First-principles data

orthorhombic Rb$_{2}$Ge$_{2}$Cl$_{3}$I$_{3}$ [No. 47] by DFT (PBE) (remark: doubtful: the gap is so narrow that the bands may be inverted) => average electron effective mass 0.07 mₑ
anatase-type zirconium dioxide [No. 141] by DFT (PBEsol) => average electron effective mass 0.61 mₑ
CdPbO2 [P4/nmm] by rev-vdW-DF2 => average electron effective mass 0.51 mₑ
monoclinic H$_{4}$FeMnO$_{4}$ [No. 10] by r²SCAN+rVV10 (remark: not the ground state) => average electron effective mass 0.40 mₑ